Computed values

crystal & symmetry & case & functional & remark & result \\
\hline
Hf2CrN3 & Immm & - & AM05 & - & net spin moment 0.4 μ_B/atom \\
InAlPSb & Pmc21 & - & optB88-vdW & - & theoretical bandgap energy 0.3 eV \\
Al$_2$AuCu$_9$ & No. 164 & - & EAM (force field) & - & compression modulus 94 GPa \\
Ti$_3$W$_2$Al & No. 123 & - & r²SCAN+SOC & - & average DOS within approximately ±0.2 eV of the Fermi level 0.906 states/eV per atom \\
Pt6Ag2B & Fm-3m & - & r2SCAN & - & V/N 15 Å³ per atom \\
Ba$_2$H$_3$Br & No. 164 & - & r2SCAN & - & lowest Γ-point phonon frequency excluding acoustic modes (imaginary reported as negative) 69.77 1/cm; relative permittivity ε$_r$ (electronic contribution, averaged over directions) 3.932; mean long-wavelength refractive index 1.983 \\
Ca3Mg3Ge2O2 & Fmm2 & - & MACE-MPA-0 (machine-learned potential) & doubtful & E$_{mix}$ (ref. Ca$_3$GeO and Mg$_3$GeO, both Imma) -5.971 meV per atom \\
Mg$_3$Zn$_3$S$_4$Te$_2$ & No. 156 & - & WC & doubtful: it includes the strain energy of another functional's geometry & ΔE$_f$ -0.8 eV atom⁻¹ \\
In$_2$AlGaSe$_4$ & No. 5 & - & r²SCAN+rVV10 & - & ΔE$_f$ -0.7 eV atom⁻¹ \\
Zn$_2$MgAl$_2$ & No. 139 & - & r2SCAN & - & V/N 18 Å³ per atom \\
Ta$_3$W & No. 225 & constrained to the V$_3$W lattice & PBEsol & - & bulk resistivity at room temperature 4 uOhm cm \\
CdMg$_4$S$_4$Se & No. 119 & - & SCAN+rVV10 & - & V/N 24 Å³ per atom \\
Sc$_6$Sn$_2$C & No. 164 & - & PBEsol & - & average DOS within approximately ±0.2 eV of the Fermi level 1.260 states/eV per atom; VRH shear modulus G 50.71 GPa; polycrystalline Young's modulus (Hill) 125.1 GPa; c$_{11}$ 155.9 GPa; c$_{12}$ 41.93 GPa; c$_{13}$ 40.41 GPa \\
Rh$_3$Sn & No. 194 & - & HSE06 & - & average DOS within approximately ±0.2 eV of the Fermi level 0.506 states/eV per atom \\
AgZnGaS3 & Cm & - & optB88-vdW & - & V/N 22 Å³ per atom \\
ordered ZnSe$_{0.375}$Te$_{0.625}$ & No. 156 & - & PET-OMAD-S (machine-learned potential) & - & c$_{44}$ 20.74 GPa; Poisson's ratio (Voigt–Reuss–Hill average) 0.298; longitudinal sound velocity v$_l$ (polycrystalline) 3.923 km/s; shear sound speed (polycrystalline) 2.104 km/s; Debye temperature from elastic wave velocities 236.5 K \\
Na4AlInI6 & C2/m & - & PBEsol & doubtful: it relaxed to a cell whose proportions differ from the given one's by over 8% & total (electronic + ionic) dielectric constant 15 \\
MgCoGa & No. 107 & - & rMGGAC & - & average DOS within approximately ±0.2 eV of the Fermi level 0.550 states/eV per atom; mean Fermi velocity ⟨v$_F$⟩ 3.796 10⁵ m/s; near-E$_F$ spin polarization -37.97 %; maximum atom-resolved spin moment 1.257 μ_B \\
La$_3$In$_2$Si & No. 164 & - & PBEsol & - & lowest Γ-point phonon frequency excluding acoustic modes (imaginary reported as negative) 54.95 1/cm \\
NbInO$_2$ & No. 166 & - & PBEsol & - & average DOS within approximately ±0.2 eV of the Fermi level 0.459 states/eV per atom; mean Fermi velocity ⟨v$_F$⟩ 4.984 10⁵ m/s \\
Al$_2$ScSn & No. 123 & - & rSCAN & - & average DOS within approximately ±0.2 eV of the Fermi level 0.490 states/eV per atom \\
InPO$_2$S$_2$ & No. 1 & - & PBEsol & - & ΔE$_f$ -1.2 eV atom⁻¹ \\
BaMgSF$_2$ & No. 99 & - & PBEsol & - & compression modulus 59 GPa \\
InVO$_4$ & No. 63 & -0.8% [100] uniaxial strain & PET-OMat-S+D3(BJ) (machine-learned potential) & - & strain energy per atom 0.403 meV per atom; uniaxial tensile stress (negative in compression) -1.112 GPa \\